compound, symmetry, system, theory, remark, result
nickel gold silicide (Ni4Au2Si7), "C2/m, monoclinic", "(001) slab, d_slab = 7.5 Å", rMS-RPBEl, -, density of states N(E) averaged over approximately E_F ± 0.2 eV 0.464 states/eV per atom
ordered Ta0.75Nb0.25Pd2, "Immm, orthorhombic", -, r2SCAN+SOC, doubtful: it includes the strain energy of another functional's geometry, enthalpy of formation -0.44 eV/atom
Cs2SnBr2Cl2I2, Fmmm, -, PET-OMAD-S (machine-learned potential), -, enthalpy of formation -1.34 eV/atom
strontium indium tin oxide (SrIn2SnO6), "R-3, rhombohedral", "(11-20) slab, d_slab = 5.5 Å", HISS+SOC, -, calculated band gap E_g 4.08 eV